DFT results

Calculations on a sheet of Fe2SeTe with PBEsol (remark: doubtful) yield a work function of 4.7 eV.
Calculations on a sheet of Hf3SnSe2S6 (+0.75% biaxial strain in its plane) with PBE yield a work function of 6.3 eV.
Calculations on an isolated sheet of SnTe2 with PBE yield a work function of 5.2 eV.
With HSEsol, we obtain for an isolated sheet of Nb2S3Se (remark: doubtful: this k-mesh is coarse for a metal) a work function of 6.2 eV.
Calculations on an isolated sheet of ReMoS4 with PBEsol yield a work function of 4.5 eV.
Calculations on an isolated sheet of Mo2SeTe3 (+1.5% biaxial strain in its plane) with rSCAN (remark: doubtful) yield a work function of 4.7 eV.
With HSEsol, we obtain for an isolated sheet of ZrVSe2Te2 (remark: doubtful: this k-mesh is coarse for a metal) a work function of 5.3 eV.
With revPBE, we obtain for a sheet of NbS2 (on the lattice of MoS2) a work function of 5.3 eV.
With PBEsol, we obtain for a sheet of TaWS4 a work function of 5.9 eV.
With LDA, we obtain for a sheet of HfZrSn2Te8 a work function of 5.3 eV.
With PBE, we obtain for an isolated sheet of Nb2SnMoS8 (+3.2% uniaxial strain along a shortest lattice vector) a work function of 6.0 eV.
With PBEsol, we obtain for an isolated sheet of VWS2Se2 (remark: doubtful) a work function of 5.7 eV.